Calculated properties

crystal & space group & system & functional & remark & result \\
\hline
In$_4$S$_2$SeTe & - & sheet & GLLB-SC & - & reciprocal of the direction-averaged inverse hole effective mass 0.296 m0 \\
FeLiK$_2$F$_6$ & P$\bar{3}$m1, No. 164 & - & AM05 & doubtful & average electron effective mass 9.18 m0 \\